DFT results

La2TiFeO6 (R-3) (-1% biaxial strain in the (0001) plane) was studied in SevenNet-l3i5 (machine-learned potential), where its ΔE vs. the undeformed cell equals 1.949 meV per atom and its mean in-plane stress (negative in compression) equals -2.471 GPa.